FrKI2 (space group R-3m, #166) (-3% biaxial strain in the (0001) plane) was studied in vdW-DF-cx, where its E_strain equals 3.227 meV per atom and its average in-plane stress (σxx + σyy)/2 (tensile > 0) equals -0.339 GPa.

Within SOGGA, In5GaAs2Sb4 (space group C2, #5) (+3% biaxial strain in the (001) plane) is found to have an E_strain of 13.29 meV per atom and an average in-plane stress (σxx + σyy)/2 (tensile > 0) of 2.259 GPa.

Within HSE06+D3(BJ), BSF (space group P3m1, #156) (on the lattice of BSeF) is found to have a calculated smallest direct gap of 5.354 eV.

Within HSE06, RbScF2Br2 (space group P4/mmm) is found to have an average volume per atom of 25 Å^3/atom.

Within vdW-DF3-opt2, HfPt2S3Se3 (space group P3m1, #156) (remark: doubtful: the gap is so narrow that the bands may be crossed or inverted) is found to have a calculated band-gap energy of 0.1 eV.

MgCd2ZnTe4 (space group Pmm2) was studied in HSE06, where its unit cell dimension a equals 4.546 Å, its b equals 9.114 Å, its c-axis lattice parameter equals 6.427 Å, its density equals 5.144 g cm⁻³, its mean nearest-neighbour (NN) spacing equals 2.743 Å and its Cd–neighbour distance averaged over the 4 closest atoms equals 2.833 Å.

Within PBEsol, BaCa2SiO5 (space group P-42m) is found to have a static dielectric constant of 35.

Li2CdSiSeSTe2 (space group Cm) was studied in r²SCAN+D3(BJ) (remark: doubtful), where its conduction-band effective mass equals 0.28 m_0.